Calculated properties

| Crystal | Symmetry | System | Functional | Result |
|---|---|---|---|---|
| GaBAsSb (11-20) surface | R3m | 7.6 Å thick | PBE+D3(BJ) | EA 4.29 eV |
| Ge3Si3N8 | P-6 | neutral N vacancy (VN) (next to 3 Si), supercell of 28 atoms | DFT-PBEsol | avg. 1NN radial relaxation around the defect (+ outward, − inward) -0.086 Å; maximum host-atom displacement 0.090 Å |